## ScInGa$_{2}$O$_{6}$ in No. 146, +4.5% shear strain between [1-100] and [11-20]
PBEsol results
remark: doubtful
harmonic mean of the directional hole effective masses: 1.686 mₑ